Computed values

Ta₄Ag₇PdCu₄ (I4mm, no. 107) by MACE-MPA-0 (machine-learned potential) → speed of sound (shear waves, polycrystal) 1.783 km s⁻¹, θD from elastic constants 236.9 K
ordered AgAl₀.₇₅Ga₀.₂₅Te₂ (Cm, no. 8) by PET-OMat-S (machine-learned potential) → speed of sound (shear waves, polycrystal) 1.583 km s⁻¹, θD from elastic constants 166.8 K
Zn2Cd2STe3 (Cmm2) by Stillinger-Weber (force field) → speed of sound (shear waves, polycrystal) 2.089 km s⁻¹, θD from elastic constants 227.4 K
MnCo4Ni4 (I4/mmm) by GGA-PBEsol → speed of sound (shear waves, polycrystal) 3.309 km s⁻¹, θD from elastic constants 500.7 K
Sn₃Ge₃Se₃STe₂ (Cm, no. 8) by PET-OMat-S (machine-learned potential) → speed of sound (shear waves, polycrystal) 1.701 km s⁻¹, θD from elastic constants 187.1 K
Na₂AgTl₃S₆ (C2/m, no. 12) by r²SCAN → speed of sound (shear waves, polycrystal) 1.675 km s⁻¹, θD from elastic constants 200.9 K
ordered AgSn₀.₅Ge₀.₅SiP₃ (P1, no. 1) by PET-OMAD-S (machine-learned potential) → speed of sound (shear waves, polycrystal) 2.781 km s⁻¹, θD from elastic constants 337.8 K
Sc4As2PSe (P4/mmm) by HSEsol → speed of sound (shear waves, polycrystal) 3.844 km s⁻¹, θD from elastic constants 471.9 K
Ba₄CuAu₃As₄ (Imm2, no. 44) by MACE-MPA-0 (machine-learned potential) → speed of sound (shear waves, polycrystal) 2.059 km s⁻¹, θD from elastic constants 225.1 K
Sr4Mg4Ga3Sn (Pm) by PET-OMat-S (machine-learned potential) → speed of sound (shear waves, polycrystal) 2.166 km s⁻¹, θD from elastic constants 234.8 K
VCo₃Ni₄ (I4/mmm, no. 139) by GGA-PBEsol → speed of sound (shear waves, polycrystal) 3.623 km s⁻¹, θD from elastic constants 548.6 K
Ti2VTa3Ge3 (Amm2) by MACE-MPA-0 (machine-learned potential) → speed of sound (shear waves, polycrystal) 2.985 km s⁻¹, θD from elastic constants 394.6 K
ordered Mg₀.₂Cd₀.₆Hg₀.₂Se₀.₂Te₀.₈ (Cm, no. 8) by GGA-PBEsol → speed of sound (shear waves, polycrystal) 1.527 km s⁻¹, θD from elastic constants 159.7 K, hole effective mass (harmonic mean over directions) 0.147 mₑ
ordered Al₁.₅InGa₀.₅NAs₂ (Cm, no. 8) by PET-OMAD-S (machine-learned potential) → speed of sound (shear waves, polycrystal) 2.314 km s⁻¹, θD from elastic constants 286.0 K
FeIr3Ga2 (P4/mmm) by GGA-PBEsol → speed of sound (shear waves, polycrystal) 2.283 km s⁻¹, θD from elastic constants 320.9 K
BaSrZrTaO₆ (F-43m, no. 216) by GGA-PBEsol → speed of sound (shear waves, polycrystal) 3.506 km s⁻¹, θD from elastic constants 485.6 K
ordered LaPtSi₁.₅Ge₀.₅ (Amm2, no. 38) by PET-OMat-S (machine-learned potential) → speed of sound (shear waves, polycrystal) 2.514 km s⁻¹, θD from elastic constants 306.8 K
Al₂GeO₅ (Cmcm, no. 63) by GGA-PBEsol → speed of sound (shear waves, polycrystal) 4.889 km s⁻¹, θD from elastic constants 754.1 K
ordered Zn₀.₇₅Hg₀.₂₅S₀.₇₅Te₀.₁₂₅Se₀.₁₂₅ (Imm2, no. 44) by Stillinger-Weber (force field) → speed of sound (shear waves, polycrystal) 2.252 km s⁻¹, θD from elastic constants 266.2 K
Th₄Cu₃AgAs₄O₄ (I-42m, no. 121) by MACE-MPA-0 (machine-learned potential) → speed of sound (shear waves, polycrystal) 2.472 km s⁻¹, θD from elastic constants 319.6 K
ordered MgNi₅As₀.₅P₁.₅ (C2, no. 5) by PET-OMat-S (machine-learned potential) → speed of sound (shear waves, polycrystal) 2.858 km s⁻¹, θD from elastic constants 409.6 K
Mg₃Y₃Hg₃Tl₂In (Imm2, no. 44) by PET-MAD-S 1.6 (machine-learned potential) → speed of sound (shear waves, polycrystal) 1.224 km s⁻¹, θD from elastic constants 143.6 K
Ag₁₂CuAu (Cmmm, no. 65) by PET-OMat-S (machine-learned potential) → speed of sound (shear waves, polycrystal) 1.452 km s⁻¹, θD from elastic constants 188.5 K
Mo2Ru3Ni (P-6m2) by GGA-PBEsol → speed of sound (shear waves, polycrystal) 3.238 km s⁻¹, θD from elastic constants 452.1 K
Pd₂CoCuIn₈ (I4/mmm, no. 139) by PET-OMat-S (machine-learned potential) → speed of sound (shear waves, polycrystal) 1.703 km s⁻¹, θD from elastic constants 204.7 K
GaAl₂B₂P₄N (Imm2, no. 44) by PET-MAD-S 1.6 (machine-learned potential) → speed of sound (shear waves, polycrystal) 4.946 km s⁻¹, θD from elastic constants 665.4 K
ordered Mg₀.₅Zn₀.₅LaSn (Immm, no. 71) by r²SCAN → speed of sound (shear waves, polycrystal) 2.361 km s⁻¹, θD from elastic constants 257.9 K
RuPd₃Si₂Ge₂ (Pm, no. 6) by PET-MAD-S 1.6 (machine-learned potential) → speed of sound (shear waves, polycrystal) 2.636 km s⁻¹, θD from elastic constants 355.8 K
TlAgMnSnBr₆ (R3, no. 146) by PET-OMat-S (machine-learned potential) → speed of sound (shear waves, polycrystal) 1.080 km s⁻¹, θD from elastic constants 114.3 K
K₂PbSeTe (P2₁/m, no. 11) by GGA-PBEsol → speed of sound (shear waves, polycrystal) 1.208 km s⁻¹, θD from elastic constants 117.5 K
Nb₃V₃C₄ (Amm2, no. 38) by r²SCAN → speed of sound (shear waves, polycrystal) 4.224 km s⁻¹, θD from elastic constants 633.7 K
Ta₄NbMo₂ (Cmmm, no. 65) by PET-MAD-S 1.6 (machine-learned potential) → speed of sound (shear waves, polycrystal) 2.391 km s⁻¹, θD from elastic constants 306.4 K